{"compound": "Mo5WMg2Se8", "space_group": "No. 1", "system": "neutral vacant Se site", "method": "r²SCAN", "total magnetic moment change ΔM upon vacancy formation [μ_B]": 0.00}
{"compound": "Zn4HfSc", "space_group": "No. 216", "system": "neutral vacant Zn site", "method": "r²SCAN", "total magnetic moment change ΔM upon vacancy formation [μ_B]": -0.99}
{"compound": "In2Sr6NF", "space_group": "No. 139", "system": "neutral vacant N site", "method": "r²SCAN", "total magnetic moment change ΔM upon vacancy formation [μ_B]": 0.05}
{"compound": "Mn3Li3O8", "space_group": "No. 212", "system": "neutral vacant O site", "method": "r²SCAN", "total magnetic moment change ΔM upon vacancy formation [μ_B]": 2}
{"compound": "RbBaPdTaO6", "space_group": "F-43m", "system": "neutral O vacancy", "method": "r²SCAN+rVV10", "total magnetic moment change ΔM upon vacancy formation [μ_B]": 0.00}
{"compound": "tetragonal CdCu2GeSe4", "system": "neutral vacant Ge site", "method": "r²SCAN+rVV10", "total magnetic moment change ΔM upon vacancy formation [μ_B]": 0.00}
{"compound": "W5Re2C7", "space_group": "P-6m2", "system": "neutral C vacancy", "method": "r²SCAN", "total magnetic moment change ΔM upon vacancy formation [μ_B]": 0.00}
{"compound": "TiScN2", "space_group": "No. 141", "system": "neutral vacant N site", "method": "r²SCAN", "total magnetic moment change ΔM upon vacancy formation [μ_B]": 0.00}
{"compound": "Ti8Al3N7", "space_group": "No. 166", "system": "neutral vacant Al site", "method": "r²SCAN", "total magnetic moment change ΔM upon vacancy formation [μ_B]": 0.00}
{"compound": "Al2Sr3N4", "space_group": "No. 52", "system": "neutral vacant N site", "method": "r²SCAN+rVV10", "total magnetic moment change ΔM upon vacancy formation [μ_B]": 1}
{"compound": "spinel Y2CdSe4", "space_group": "Fd-3m", "system": "neutral Se vacancy", "method": "r²SCAN+rVV10", "total magnetic moment change ΔM upon vacancy formation [μ_B]": 0.00}
{"compound": "Ba2TeSe", "space_group": "No. 166", "system": "neutral vacant Se site", "method": "r²SCAN+rVV10", "total magnetic moment change ΔM upon vacancy formation [μ_B]": 0.93}
{"compound": "Bi2PbS4", "space_group": "No. 166", "system": "neutral vacant Bi site", "method": "r²SCAN+rVV10", "total magnetic moment change ΔM upon vacancy formation [μ_B]": 1}
{"compound": "MgTiO3", "space_group": "Ibca", "system": "neutral O vacancy", "method": "r²SCAN", "remark": "unsure", "total magnetic moment change ΔM upon vacancy formation [μ_B]": 0.00}
{"compound": "FeBa2S4", "space_group": "No. 62", "system": "neutral vacant S site", "method": "r²SCAN+rVV10", "total magnetic moment change ΔM upon vacancy formation [μ_B]": 0.24}
{"compound": "TaIr2O6", "space_group": "No. 136", "system": "neutral vacant O site", "method": "r²SCAN", "total magnetic moment change ΔM upon vacancy formation [μ_B]": -0.39}
{"compound": "La3CuO2S3", "space_group": "Pnma", "system": "neutral Cu vacancy", "method": "r²SCAN", "total magnetic moment change ΔM upon vacancy formation [μ_B]": 0.00}
{"compound": "ZnAlSe2", "space_group": "P-3m1", "system": "neutral Zn vacancy", "method": "r²SCAN+rVV10", "total magnetic moment change ΔM upon vacancy formation [μ_B]": 0.00}
{"compound": "TaV2C2", "space_group": "R-3m", "system": "neutral C vacancy", "method": "r²SCAN", "total magnetic moment change ΔM upon vacancy formation [μ_B]": 0.00}
{"compound": "HgZrB2O6", "space_group": "No. 148", "system": "neutral vacant O site", "method": "r²SCAN", "total magnetic moment change ΔM upon vacancy formation [μ_B]": 0.00}
{"compound": "Zn4GaAl5Se12", "space_group": "P1", "system": "neutral Zn vacancy", "method": "r²SCAN+rVV10", "total magnetic moment change ΔM upon vacancy formation [μ_B]": 0.00}
{"compound": "CrAlB4", "space_group": "P6/mmm", "system": "neutral Al vacancy", "method": "r²SCAN", "total magnetic moment change ΔM upon vacancy formation [μ_B]": 0.00}
{"compound": "Au2Ca5Sb", "space_group": "No. 140", "system": "neutral vacant Ca site", "method": "r²SCAN", "total magnetic moment change ΔM upon vacancy formation [μ_B]": -0.34}
{"compound": "Dy2Hf2O7", "space_group": "Fd-3m", "system": "neutral O vacancy", "method": "r²SCAN", "remark": "4f moments left out", "total magnetic moment change ΔM upon vacancy formation [μ_B]": 0.00}